Computed values

Within r²SCAN, NiSnO3 (R3c) (remark: doubtful) is found to have a reciprocal of the direction-averaged inverse hole effective mass of 7.272 mₑ.

Within optB88-vdW, trigonal Zn₆SSe₃Te₂ (P3m1, No. 156) (at 4.5 gigapascals) is found to have a reciprocal of the direction-averaged inverse hole effective mass of 0.260 mₑ.

trigonal Ge₂SbScTe₅ (P3m1, No. 156) (using the Ge₂SbAlTe₅ cell parameters) was studied in rVV10, where its reciprocal of the direction-averaged inverse hole effective mass equals 0.120 mₑ.

Within GGA-PBEsol, omeiite (OsAs₂) (+0.5% biaxial strain parallel to (010)) is found to have a reciprocal of the direction-averaged inverse hole effective mass of 1.136 mₑ, an energy relative to the unstrained structure of 1.045 meV per atom and a ⟨σ∥⟩ (tension positive) of 1.995 GPa.

tetragonal ordered SrTi₀.₅Zr₀.₅O₃ (P4/mmm, No. 123) (using the Sr₂HfZrO₆ cell parameters) was studied in GGA-PBEsol (remark: doubtful), where its reciprocal of the direction-averaged inverse hole effective mass equals 1.488 mₑ.

Within GGA-PBEsol, BaCaZr2O6 (P4/mmm) (remark: doubtful) is found to have a reciprocal of the direction-averaged inverse hole effective mass of 1.255 mₑ.

InGaScAlO6 (R3) (+1% uniaxial strain along [0001]) was studied in GGA-PBEsol (remark: doubtful), where its reciprocal of the direction-averaged inverse hole effective mass equals 2.422 mₑ.

Within LDA+U, monoclinic CuAsBr₂I₂ (P2/m, No. 10) (at 1.5 gigapascals) (remark: doubtful: the gap is so narrow that the bands may be inverted) is found to have a reciprocal of the direction-averaged inverse hole effective mass of 0.540 mₑ.